Task: estimate the HSE06 (our DFT code, unrelaxed) result for an atom of arsenic inserted among 2 Ti and 6 Si neighbours in a void of the amorphous Ti0.50Si0.50 contact film on Si (sample no. 6, site no. 3).
Answer: segregation energy from the bulk 3.13 eV and shift of the electron barrier -0.044 eV

Task: estimate the r2SCAN (VASP, relaxed) result for an atom of carbon neighbouring 1 Ti in a cavity of the amorphous Ti0.50Si0.50 overlayer contacting the Si substrate (site 2 of sample 4).
Answer: segregation energy from the bulk -1.01 eV, shift of the electron barrier 0.189 eV and volume added by the dopant 11.9 Å³

Q: What does HSE06 + spin-orbit coupling give for aluminum incorporated in the film on the silicon site surrounded by 2 titanium and 4 silicon atoms (site 1) in sample 6 of silicon contacted with amorphous Ti0.50Si0.50?
A: The segregation energy from the bulk is -1.44 eV and the shift of the electron barrier is 0.152 eV.

Q: What does r2SCAN (VASP, relaxed) give for As for Si in plane 4 (site 1, with 1 Ge and 3 Si as neighbours) at a contact of amorphous Ti0.33(Si,Ge)0.67 on Si0.5Ge0.5, sample 4?
A: The segregation energy from the bulk is -0.242 eV, the shift of the electron barrier is -0.562 eV and the volume added by the dopant is 3.40 Å³.

Task: estimate the r2SCAN (VASP, relaxed, k points: 4, spin orbit: False) result for In for Si in plane 5 (site 1, with 4 Si as neighbours) at a contact of amorphous Mo0.33Si0.67 on Si, sample 4.
Answer: segregation energy from the bulk -0.212 eV, shift of the electron barrier 0.0565 eV and volume added by the dopant 8.40 Å³

Q: What does r2SCAN (VASP, relaxed) give for substitutional Se on Si site 3 (3 Ti and 3 Si neighbors) in layer 1 of the a-Ti0.50Si0.50/Si interface (sample 23)?
A: The segregation energy from the bulk is -2.42 eV, the shift of the electron barrier is 0.0688 eV and the volume added by the dopant is 3.45 Å³.

Q: What does HSE06 + spin-orbit coupling give for B for Si in plane 1 (site 3, with 2 Ti, 2 Ge and 2 Si as neighbours) at a contact of amorphous Ti0.33(Si,Ge)0.67 on Si0.5Ge0.5, sample 4?
A: The segregation energy from the bulk is -0.595 eV and the shift of the electron barrier is 0.0978 eV.

Task: estimate the r2SCAN (VASP, relaxed, spin orbit: False) result for the antimony impurity on germanium site 4 (4 adjacent Ge) in atomic plane 2 of sample 15 of an amorphous Ti0.50(Si,Ge)0.50 contact to Si0.5Ge0.5.
Answer: segregation energy from the bulk -0.968 eV, shift of the electron barrier -0.576 eV and volume added by the dopant 6.50 Å³

Q: What does PET-MAD (a learned potential, unrelaxed) give for interstitial Se in the amorphous film of an a-Ti0.50(Si,Ge)0.50/Si0.5Ge0.5 contact (site 2, 2 Ti, 4 Ge and 2 Si neighbors, sample 21)?
A: The segregation energy from the bulk is 0.0179 eV.

Task: estimate the r2SCAN (our DFT code, unrelaxed, k points: 4) result for the Si-site Al impurity in the amorphous overlayer of Ti0.50(Si,Ge)0.50/Si0.5Ge0.5 contact sample #3 (site #7, neighbors Ti ×5, Ge ×2, Si ×1).
Answer: segregation energy from the bulk -0.19 eV and shift of the electron barrier 0.0201 eV

Task: estimate the HSE06 + spin-orbit coupling result for the Sn-on-Si defect in atomic layer 5 (site 4, next to 4 Si atoms) of the Si/amorphous Ti0.33Si0.67 junction, sample 4.
Answer: segregation energy from the bulk 0.00480 eV and shift of the electron barrier -0.0286 eV

Task: estimate the PET-MAD (a learned potential, unrelaxed) result for wide model 3 of the a-Ti0.50Si0.50/Si interface with P_Si in plane 5 (site 3, 4 Si in the first shell).
Answer: segregation energy from the bulk 0.0275 eV

Task: estimate the r2SCAN (VASP, relaxed, spin orbit: False) result for an atom of indium inserted among 3 Ti and 8 Si neighbours in a void of the amorphous Ti0.50Si0.50 contact film on Si (sample no. 25, site no. 3).
Answer: segregation energy from the bulk -1.67 eV, shift of the electron barrier 0.159 eV and volume added by the dopant 8.90 Å³

Q: What does r2SCAN (VASP, relaxed) give for gallium incorporated in the film on the silicon site surrounded by 6 titanium and 2 silicon atoms (site 5) in sample 6 of silicon contacted with amorphous Ti0.50Si0.50?
A: The segregation energy from the bulk is -0.464 eV, the shift of the electron barrier is 0.0164 eV and the volume added by the dopant is 0.879 Å³.

Task: estimate the r2SCAN (VASP, relaxed) result for S for Ge in plane 3 (site 5, with 4 Si as neighbours) at a contact of amorphous Ti0.50(Si,Ge)0.50 on Si0.5Ge0.5, wide sample 1.
Answer: segregation energy from the bulk -0.917 eV, shift of the electron barrier -0.421 eV and volume added by the dopant 0.375 Å³

Q: What does PET-MAD (a learned potential, unrelaxed) give for substitutional S on Si site 2 (1 Ti and 4 Si neighbors) in layer 1 of the a-Ti0.33Si0.67/Si interface (sample 3)?
A: The segregation energy from the bulk is -1.26 eV.

Q: What does r2SCAN (VASP, relaxed) give for S for Ge in plane 2 (site 3, with 1 Ti and 4 Ge as neighbours) at a contact of amorphous Ti0.50Ge0.50 on Ge, sample 1?
A: The segregation energy from the bulk is -1.76 eV, the shift of the electron barrier is -0.307 eV and the volume added by the dopant is -9.05 Å³.

Task: estimate the r2SCAN (VASP, relaxed, k points: 4) result for the B-on-Si defect in atomic layer 4 (site 1, next to 4 Si atoms) of the Si/amorphous Ti0.50Si0.50 junction, sample 1.
Answer: segregation energy from the bulk -0.814 eV, shift of the electron barrier 0.587 eV and volume added by the dopant -11.7 Å³

Q: What does r2SCAN (VASP, relaxed) give for Ga for Si in the film (site 11, with 7 Ti and 2 Si as neighbours) at a contact of amorphous Ti0.50(Si,Ge)0.50 on Si0.5Ge0.5, sample 7?
A: The segregation energy from the bulk is -0.143 eV, the shift of the electron barrier is 0.0312 eV and the volume added by the dopant is 1.99 Å³.

Q: What does HSE06 + spin-orbit coupling give for B for Ge in the film (site 11, with 5 Ni and 2 Ge as neighbours) at a contact of amorphous Ni0.50Ge0.50 on Ge, sample 2?
A: The segregation energy from the bulk is -0.405 eV and the shift of the electron barrier is 0.0764 eV.

Q: What does r2SCAN (VASP, relaxed) give for Se for Ge in the film (site 2, with 3 Ti and 2 Ge as neighbours) at a contact of amorphous Ti0.50Ge0.50 on Ge, sample 1?
A: The segregation energy from the bulk is -2.73 eV, the shift of the electron barrier is -0.0633 eV and the volume added by the dopant is 0.266 Å³.

Task: estimate the PET-MAD (a learned potential, unrelaxed) result for In in a void of the film (site 1, with 1 Ti, 5 Ge and 2 Si as neighbours) at a contact of amorphous Ti0.50(Si,Ge)0.50 on Si0.5Ge0.5, sample 15.
Answer: segregation energy from the bulk -0.157 eV

Q: What does r2SCAN (VASP, relaxed, spin orbit: False) give for Sn for Si in plane 3 (site 1, with 4 Si as neighbours) at a contact of amorphous Hf0.50Si0.50 on Si, sample 3?
A: The segregation energy from the bulk is -0.027 eV, the shift of the electron barrier is 0.0317 eV and the volume added by the dopant is 10.2 Å³.

Q: What does r2SCAN (VASP, relaxed, k points: 4, spin orbit: False) give for In for Si in plane 5 (site 1, with 2 Ge and 2 Si as neighbours) at a contact of amorphous Ni0.50(Si,Ge)0.50 on Si0.5Ge0.5, sample 3?
A: The segregation energy from the bulk is -0.0715 eV, the shift of the electron barrier is 0.226 eV and the volume added by the dopant is 8.50 Å³.